Simulation summary

Calculations on Zr3FeAl5 (space group P-3m1) with r²SCAN yield a largest atomic moment of 2.57 μB, a magnetisation of 0.00 T, a size of the spin polarisation at Fermi level of 0.00 % and a lead of parallel spins over the best other order of -34 meV per magnetic atom. Calculations on Au2C2NV4 (space group P-3m1) with r²SCAN (remark: the magnetic order is undecided) yield a largest atomic moment of 0.34 μB, a magnetisation of 0.00 T, a size of the spin polarisation at Fermi level of 0.00 % and a lead of parallel spins over the best other order of -2 meV per magnetic atom. With r²SCAN, we obtain for BCsScTe2Th (space group P3m1) (remark: the magnetic order is undecided) a largest atomic moment of 0.39 μB, a magnetisation of 0.00 T and a lead of parallel spins over the best other order of -1 meV per magnetic atom. With r²SCAN, we obtain for Ir2NV (space group R3m) a largest atomic moment of 0.34 μB, a magnetisation of 0.00 T, a size of the spin polarisation at Fermi level of 0.00 % and a lead of parallel spins over the best other order of -32 meV per magnetic atom. With r²SCAN+rVV10, we obtain for NaGdGe30Te24Se8 (space group R3m) (remark: the magnetic order is undecided) a largest atomic moment of 7.05 μB, a magnetisation of 0.05 T and a lead of parallel spins over the best other order of 0.0 meV per magnetic atom. Calculations on F16La16Ni7O24V (space group P-1) with r²SCAN+U (remark: the magnetic order is undecided) yield a largest atomic moment of 2.20 μB, a magnetisation of 0.07 T and a lead of parallel spins over the best other order of -51 meV per magnetic atom. With r²SCAN, we obtain for Co3Sb4Th3 (space group I-43d) a largest atomic moment of 1.08 μB, a magnetisation of 0.16 T and a size of the spin polarisation at Fermi level of 100 %. Calculations on Cs3GdO6Sc2 (space group P6_3/mcm) with r²SCANh (remark: the magnetic order is undecided) yield a largest atomic moment of 6.89 μB, a magnetisation of 0.40 T and a lead of parallel spins over the best other order of 0.0 meV per magnetic atom. Calculations on B3BaC3FGd (space group Cmce) with r²SCAN (remark: the magnetic order is undecided) yield a largest atomic moment of 6.95 μB, a magnetisation of 0.00 T, a size of the spin polarisation at Fermi level of 0.00 % and a lead of parallel spins over the best other order of -11 meV per magnetic atom. Calculations on B6Co12La (space group R-3m) with r²SCAN yield a largest atomic moment of 1.34 μB, a magnetisation of 0.59 T, a size of the spin polarisation at Fermi level of 26 % and a lead of parallel spins over the best other order of 11 meV per magnetic atom. In the lab, B6Co12La (R-3m) shows an ordered moment of 0.84 μB (for Co, 2 K, 18h site, conical structure, neutron diffraction) and a saturation moment per atom of 0.285 μB (5 K, at 5 T). Calculations on CaO8Ti4 (space group P-1) with r²SCAN+U+rVV10 yield a largest atomic moment of 0.64 μB, a magnetisation of 0.00 T and a lead of parallel spins over the best other order of -3 meV per magnetic atom. With r²SCAN, we obtain for GaNi20V6Zn (space group P2_1/m) a largest atomic moment of 0.38 μB, a magnetisation of 0.00 T and a size of the spin polarisation at Fermi level of 0.00 %. With r²SCAN, we obtain for MnAl (manganese aluminum) (space group I4_1/amd) a largest atomic moment of 3.17 μB, a magnetisation of 1.26 T, a size of the spin polarisation at Fermi level of 36 % and a lead of parallel spins over the best other order of 42 meV per magnetic atom. Measurements on MnAl (L1_0, P4/mmm) find a saturation magnetisation of 0.704 T. Measurements on MnAl (τ, P4/mmm) find an ordered moment of 1.94 μB (for Mn). Calculations on ScTe (space group P42/mcm) with r²SCAN+rVV10 yield a largest atomic moment of 0.25 μB, a magnetisation of 0.00 T, a size of the spin polarisation at Fermi level of 0.00 % and a lead of parallel spins over the best other order of -8 meV per magnetic atom. Calculations on Al3Fe6Mn (space group P2_1/m) with r²SCAN yield a largest atomic moment of 3.26 μB, a magnetisation of 1.65 T, a size of the spin polarisation at Fermi level of 21 % and a lead of parallel spins over the best other order of 26 meV per magnetic atom. Calculations on DyO4U (space group I4_1/amd) with r²SCAN (remark: 4f moments left out) yield a largest atomic moment of 0.95 μB, a magnetisation of 0.15 T and a lead of parallel spins over the best other order of 5 meV per magnetic atom.